crystal, space group, system, functional, remark, result
V5Cu, Cmmm, "(010) surface, 18.0 Å film", HSE06, -, density of states within about 0.2 eV of the Fermi level 0.968 states/eV per atom
WSTe, R3m, "two-dimensional structure, 2 layers thick", r2SCAN+rVV10+SOC, doubtful, electron effective mass 0.55 m_e